## HfO2 (P42/nmc), Sc on Hf's site
r²SCAN results
off-center distance of the Sc dopant, charge state +1: 0.17 angstrom